a-HfO<sub>2</sub> (6.7 OH/nm²), reaction HfCl4 → HfCl3* + Cl* at a full inhibitor layer of butanethiol (bound by BuSH + OH* → C4H9S* + H2O; 3.3 per nm²), 1.19 nm² supercell; r2SCAN+rVV10 (remark: an unconfirmed saddle; one patch of a glass that a learned potential made); length of the reacting Hf–O bond in the transition-state structure: 2.23 angstrom; smaller reactive Cl-Hf separation at the transition state: 2.82 angstrom; longer active Cl-Hf distance in the transition state: 3.59 angstrom